formula & space group & functional & result \\
\hline
Cs3Sc2Br9 & P-3m1 & HSE06 with spin-orbit coupling & minimum direct gap minus fundamental gap from HSE06 with spin-orbit coupling 0.11 eV; SOC-induced band gap narrowing (HSE06) 0.12 eV \\
ClO2F & Cm & diffusion Monte Carlo on cohesion (with LDA's fixed nodes, against r2SCAN+rVV10) & DMC correction to the cohesive energy -0.32 eV per atom \\